DFT results

## bare Ru(0001), reaction [C5H7O2]* + RuCpEt(CO)2 → [C5H7O2]Ru(C5H5)Et(CO)* + CO (RuCpEt(CO)2 = dicarbonyl(cyclopentadienyl)(ethyl)ruthenium) at a full inhibitor layer of acetylacetone (enol) (bound by Hacac → C5H7O2* + ½ H2; 2.5 per nm²), less one molecule per cell,, 1.57 nm² cell, gas at 10 Pa
transition-state theory on r2SCAN+rVV10 results
remark: not checked against measurements; from a constrained structure, not a true saddle; with estimated vibrations
decadic logarithm of the rate coefficient in s⁻¹ for reaction out of the adsorbed state at 250 °C: 2.0

## amorphous SiO2 with 4.1 OH per nm², reaction O-H* + GaCl3 → O-GaCl2* + HCl at a full inhibitor layer of (dimethylamino)trimethylsilane (bound by SiMe3(NMe2) + H* → SiC3H9* + C2H7N; 2.8 per nm²), less one molecule per cell,, 1.45 nm² cell
rev-vdW-DF2//r2SCAN+rVV10 results
remark: not checked against measurements; one patch of a glass that a learned potential made; the slab has a lower form
ETS relative to the separated reactants: -0.01 eV
ΔE‡ (from the adsorbed state): 0.85 eV
inhibitor-induced shift in transition-state energy (inhibited minus uninhibited surface, each at its best site): 0.34 eV
energy of the adsorbed products relative to the separated reactants: -0.37 eV
E(separated products) − E(separated reactants): 0.04 eV

## Si(100)-(2×1):Cl with one Cl per dimer atom, reaction Cl* + Si3H8 → SiH3* + SiH2(SiH3)Cl, 1.18 nm² periodic slab model
ωB97M-V//r2SCAN+rVV10 results
remark: r2SCAN+rVV10 missed its lab check on barriers; a higher saddle may lie on the way; a lower path may exist; other bonds change too; the saddle covers only part of the step
ΔE‡ (from the adsorbed state): 1.49 eV
ETS relative to the separated reactants: 1.12 eV

## clean W(110), reaction MoCp2H2 → C10H11Mo* + H* (by C-H scission; MoCp2H2 = bis(cyclopentadienyl)dihydridomolybdenum) at a full inhibitor layer of butanethiol (bound by BuSH → C4H9S* + ½ H2; 6.1 per nm²), less one molecule per cell,, 10 Pa gas pressure, 1.48 nm² cell
transition-state theory on optB88-vdW//r2SCAN+rVV10 results
remark: not checked against measurements; an unconfirmed saddle; the inhibitors move aside, over an unknown barrier; the reference layer relaxed to a lower form; with estimated vibrations
Arrhenius Ea of the reaction from the adsorbed state at 250 °C: 1.17 eV
decadic logarithm of the rate coefficient in s⁻¹ for reaction out of the adsorbed state at 250 °C: 1.0
log10(k_−1/s⁻¹) for the reverse step at 250 °C: 8.3
log10 of the reaction probability at 250 °C: -10.2

## amorphous Al2O3 with 7.2 OH per nm², reaction O-H* + MoO2(acac)2 → O-MoO2(acac)* + Hacac (MoO2(acac)2 = bis(acetylacetonato)dioxomolybdenum) at a full inhibitor layer of acetic acid (bound by AcOH + OH* → C2H3O2* + H2O; 5.4 per nm²), less one molecule per cell,, 1.11 nm² cell
rev-vdW-DF2//r2SCAN+rVV10 results
remark: not checked against measurements; one patch of a glass that a learned potential made; the inhibitors move aside, over an unknown barrier; the reference layer relaxed to a lower form; the slab has a lower form
ETS relative to the separated reactants: 1.60 eV
ΔE‡ (from the adsorbed state): 2.48 eV
energy of the adsorbed products relative to the separated reactants: 1.50 eV
E(separated products) − E(separated reactants): 0.11 eV

## Mo(110) with a (2×1) overlayer of 0.5 ML O in threefold hollow sites, reaction [C4H9S]* + Hf(NMe2)4 → NMe2* + [C4H9S]Hf(NMe2)3 (Hf(NMe2)4 = tetrakis(dimethylamido)hafnium) at a full inhibitor layer of butanethiol (bound by BuSH → C4H9S* + ½ H2; 5.0 per nm²), less one molecule per cell,, 1.82 nm² periodic slab model
rev-vdW-DF2//r2SCAN+rVV10 results
remark: not checked against measurements; a higher saddle may lie on the way; an inhibitor lifts off the surface, over an unknown barrier; from a constrained structure, not a true saddle; the reference layer relaxed to a lower form
ETS relative to the separated reactants: 2.63 eV
ΔE‡ (from the adsorbed state): 3.24 eV

## O-terminated TiN(111) with 1 ML O on the sites of the next N layer and H on 1/3 of the O atoms, reaction O-H* + Mo(C6H6)2 → O-Mo(C6H6)(C6H6·H)*, 0.93 nm² periodic slab model
rev-vdW-DF2//r2SCAN+rVV10 results
remark: r2SCAN+rVV10 missed its lab check on barriers; a lower path may exist; a structure isn't fully relaxed; the path was followed in a higher electronic state
ETS relative to the separated reactants: 1.02 eV

## amorphous HfO2 surface bearing 6.7 OH groups per nm², reaction [C8H17O3P]* + HfCl4 → Cl* + [C8H17O3P]HfCl3* at a full inhibitor layer of octylphosphonic acid (bound by OctPO3H2 + OH* → PC8H17O3* + H* + H2O; 5.0 per nm²), 1.19 nm² periodic slab model
ωB97M-V//r2SCAN+rVV10 results
remark: not checked against measurements; one patch of a glass that a learned potential made; the reference layer relaxed to a lower form
energy of the adsorbed products relative to the separated reactants: 0.10 eV

## amorphous MoO3 with 4.1 OH per nm² (a model of molybdenum's native oxide), H2O adsorbed on a full inhibitor layer of acetic acid (bound by AcOH + OH* → C2H3O2* + H2O; 4.1 per nm²), 1.46 nm² cell
transition-state theory on r2SCAN+rVV10 results
remark: this method missed its lab check on layers' densities and losses; one patch of a glass that a learned potential made
Arrhenius parameter Ea of molecular desorption at 250 °C: 0.34 eV
log10 of the pre-exponential factor for molecular desorption in s⁻¹ at 250 °C: 15.0
log10 of the rate coefficient for molecular desorption in s⁻¹ at 150 °C: 10.9
log10 of the rate coefficient for molecular desorption in s⁻¹ at 250 °C: 11.7
log10 of the rate coefficient for molecular desorption in s⁻¹ at 350 °C: 12.2
log10 of the rate coefficient for molecular desorption in s⁻¹ at 450 °C: 12.6

## clean Cu(111), reaction [CHO2]* + Ru(tmm)(CO)3 → [CHO2]Ru(tmm)(CO)2* + CO (Ru(tmm)(CO)3 = tricarbonyl(trimethylenemethane)ruthenium) at a full inhibitor layer of HCOOH (bound by HCOOH → CHO2* + ½ H2; 6.7 per nm²), less one molecule per cell,, 1.48 nm² periodic slab model
r2SCAN+rVV10 results
remark: not checked against measurements
ETS relative to the separated reactants: 0.79 eV
ΔE‡ (from the adsorbed state): 1.58 eV
energy of the adsorbed products relative to the separated reactants: -0.05 eV
E(separated products) − E(separated reactants): 0.97 eV

## disordered RuO2 adlayer on Ru(0001) with surface OH coverage of 3.8 per nm² (model of native RuOx on Ru), inhibitor layer of pyridine (bound by pyridine → pyridine*), 0.6 molecules per nm² in a 1.57 nm² surface cell
transition-state theory on optB88-vdW//r2SCAN+rVV10 results
remark: r2SCAN+rVV10 missed its lab check on layers' densities and losses; its electronic state is in doubt; one patch of a glass that a learned potential made
log10 of the rate coefficient for molecular desorption in s⁻¹ at 150 °C: -0.4
log10 of the rate coefficient for molecular desorption in s⁻¹ at 250 °C: 3.0
log10 of the rate coefficient for molecular desorption in s⁻¹ at 350 °C: 5.3
log10 of the rate coefficient for molecular desorption in s⁻¹ at 450 °C: 6.9

## amorphous Si3N4 with 4.3 F and 4.3 NH per nm², tetrakis(tert-butoxo)hafnium adsorbed, 1.16 nm² cell
r2SCAN+rVV10 results
remark: crowded by its periodic images; one patch of a glass that a learned potential made; the slab has a lower form
shortest O–H distance between the molecule and the surface (O in the molecule, H in the surface): 2.09 Å
net Bader charge of the adsorbed molecule: 0.05 e